Simulation summary

- hexagonal antiperovskite NaBa₃N, O substituting for N, 1 in 6: PBE+D3(BJ) (remark: doubtful: the average over energy may be far from the value at the Fermi level itself, and can even change the other way) density of states within about 0.4 eV of the Fermi level 0.818 states/eV per atom